Formula & Space group & Theory & Result \\
\hline
KNa₂Zn₂F₇ & I4/mmm, no. 139 & HSE06 & computed Eg^dir 7.42 eV; computed band gap including spin-orbit coupling 6.43 eV \\
Sc₄N₂S₃ & C2/m, no. 12 & r²SCAN & electron mass parallel to the b-axis 0.53 m_e; electron mass 7° off the a-axis 2.2 m_e; conduction-band effective mass at 7° from the normal to the (001) plane 15 m_e \\
Ta₂Nb₂Pd & Fmmm, no. 69 & r²SCAN & imaginary part of the dielectric constant due to interband transitions at 0.5 eV 109; imaginary part of the dielectric constant due to interband transitions at 0.75 eV 77; imaginary part of the dielectric constant due to interband transitions at 1 eV 50; imaginary part of the dielectric constant due to interband transitions at 1.25 eV 35; imaginary part of the dielectric constant due to interband transitions at 1.5 eV 28; imaginary part of the dielectric constant due to interband transitions at 2 eV 22 \\
Zr2MnAg & P4/mmm & r²SCAN & product of resistivity and electron mean free path along the least favourable axis 11.6 ×10⁻¹⁶ Ω m²; spin polarization of the current 38 % \\
MgZn₂TeO₆ & C2/c, no. 15 & r²SCAN & Zn 3d electron count per atom (filled states) 9.9; centre of gravity of the occupied Zn 3d states with respect to the top of the valence band -4.00 eV; Te 5s electron count per atom (filled states) 0.7; centre of gravity of the occupied Te 5s states with respect to the top of the valence band -9.49 eV; Te 5p electron count per atom (filled states) 1.2; centre of gravity of the occupied Te 5p states with respect to the top of the valence band -5.37 eV \\
Pd(NO₃)₂·2H₂O & P2₁/c, no. 14 & r²SCAN with spin–orbit coupling & r²SCAN bandgap including SOC 2.07 eV \\
BaNi2In9 & P6/mmm & r²SCAN & plasma energy 3.92 eV; rms Fermi velocity ⟨v_F²⟩^(1/2) 6.02 ×10⁵ m/s; interconnect figure of merit ρλ 20.7 ×10⁻¹⁶ Ω m²; smallest intraband plasma frequency 3.83 eV; maximum Drude plasma frequency 4.10 eV; figure of merit ρλ along the optimal transport axis 18.6 ×10⁻¹⁶ Ω m² \\
Ti₆MnRh₅ & Cmmm, no. 65 & r²SCAN & local magnetic moment on Mn 0.59 μB \\